First-principles data

r2SCAN meta-GGA run on rhombohedral CuTaMoO6 in R3 finished: net magnetic moment μ = 0.0 μB/atom
HSE06 hybrid DFT run on orthorhombic TeO3 in Pnma finished: calculated direct gap Eg^dir = 2.87 eV